Calculated properties

DFT-PBEsol run on TiRuFeAl (space group F-43m, #216) finished: elastic stiffness constant C12 = 146.1 GPa, elastic stiffness constant C44 = 106.4 GPa, maximum local spin moment = 0.804 Bohr magnetons, ν_VRH = 0.291, longitudinal sound speed in the polycrystalline material = 6.781 km/s, polycrystalline transverse sound velocity = 3.679 km/s
DFT-r2SCAN run on FeGeAl (space group I4mm, #107) finished: elastic stiffness constant C12 = 125.4 GPa, elastic stiffness constant C13 = 106.5 GPa, elastic stiffness constant C33 = 267.2 GPa, elastic stiffness constant C44 = 129.1 GPa, maximum local spin moment = 1.296 Bohr magnetons, ν_VRH = 0.255
DFT-PBEsol run on VCuZn2 (space group P4/mmm, #123) (remark: not the ground state) finished: elastic stiffness constant C12 = 107.6 GPa, elastic stiffness constant C13 = 111.4 GPa, elastic stiffness constant C33 = 162.0 GPa, elastic stiffness constant C44 = 103.4 GPa, maximum local spin moment = 0.874 Bohr magnetons, ν_VRH = 0.297
DFT-r2SCAN run on EuCu2Al (space group R-3m, #166) finished: elastic stiffness constant C12 = 50.87 GPa, elastic stiffness constant C13 = 25.13 GPa, elastic stiffness constant C33 = 77.33 GPa, elastic stiffness constant C44 = 17.41 GPa, maximum local spin moment = 6.849 Bohr magnetons, ν_VRH = 0.279